Calculated properties

At the DFT (PBEsol) level, Zn2TaNb3N8 (R-3m) (remark: doubtful: the cell and its end members may not have kept one structure) shows an excess enthalpy over a mechanical mixture of Fd-3m ZnTa<sub>2</sub>N<sub>4</sub> and Fd-3m ZnNb<sub>2</sub>N<sub>4</sub> of 0.639 meV per atom.

At the r²SCAN+SOC level, the (11-20) surface of WMo<sub>2</sub>Ru<sub>3</sub> (P-6m2) (8.2 Å thick layer) shows a D(E) averaged from about 0.2 eV below to about 0.2 eV above E<sub>F</sub> of 0.871 states/eV per atom.